Simulation summary

RhCo6 (space group C2/m, no. 12); r²SCAN; average DOS within approximately ±0.2 eV of the Fermi level: 0.825 states/eV per atom; spin polarization ratio near the Fermi energy: -64.93 %; largest local magnetic moment (spin contribution): 1.898 Bohr magnetons
Hf5TaSiC3 (space group P3m1, no. 156); HSE12; average DOS within approximately ±0.2 eV of the Fermi level: 0.223 states/eV per atom
Sc3Cu4 (space group I4/mmm, no. 139), (001) plane strained biaxially by -0.8%; r²SCAN+rVV10; average DOS within approximately ±0.2 eV of the Fermi level: 0.529 states/eV per atom; spin polarization ratio near the Fermi energy: 31.70 %; largest local magnetic moment (spin contribution): 0.342 Bohr magnetons
BaCaTaNbO6 (space group F-43m, no. 216); GGA-PBEsol; average DOS within approximately ±0.2 eV of the Fermi level: 0.254 states/eV per atom
YGe3 (space group Cmcm, no. 63), at 6 GPa; r²SCAN+D3(BJ)-ATM; average DOS within approximately ±0.2 eV of the Fermi level: 0.270 states/eV per atom
Re5Al (space group Cmmm, no. 65); optB88-vdW; average DOS within approximately ±0.2 eV of the Fermi level: 0.983 states/eV per atom
Zn4Cu3 (space group I4/mmm, no. 139); WC; average DOS within approximately ±0.2 eV of the Fermi level: 0.230 states/eV per atom
MnFe3 (space group Pmma, no. 51), under uniaxial strain of +4.5% in the [100] direction; HSE; average DOS within approximately ±0.2 eV of the Fermi level: 0.400 states/eV per atom; spin polarization ratio near the Fermi energy: -52.68 %; largest local magnetic moment (spin contribution): 3.589 Bohr magnetons
WMn2Ge (space group P4/mmm, no. 123); r²SCAN-L; average DOS within approximately ±0.2 eV of the Fermi level: 0.375 states/eV per atom; average vF: 3.734 10⁵ m/s
ordered W0.25Mo0.75 (space group P2/m, no. 10), under uniaxial strain of -0.75% in the [001] direction; BLYP; average DOS within approximately ±0.2 eV of the Fermi level: 0.625 states/eV per atom; average vF: 7.050 10⁵ m/s
TaPd3 (space group Pmmn); HISS; average DOS within approximately ±0.2 eV of the Fermi level: 0.348 states/eV per atom
NbSiC2 (space group R3m, no. 160); r²SCAN+rVV10; average DOS within approximately ±0.2 eV of the Fermi level: 0.494 states/eV per atom; average vF: 3.245 10⁵ m/s
ZrMo2C2 (space group Immm); GGA-PBEsol; average DOS within approximately ±0.2 eV of the Fermi level: 0.599 states/eV per atom
NbVN2 (space group Pmm2, no. 25); GGA-PBEsol; average DOS within approximately ±0.2 eV of the Fermi level: 0.136 states/eV per atom
Pd2CuIn (space group P4/mmm, no. 123), (110) plane strained biaxially by +1%; HSE; average DOS within approximately ±0.2 eV of the Fermi level: 0.167 states/eV per atom
Hf6Al2C (space group Fm-3m, no. 225); MS1; average DOS within approximately ±0.2 eV of the Fermi level: 1.202 states/eV per atom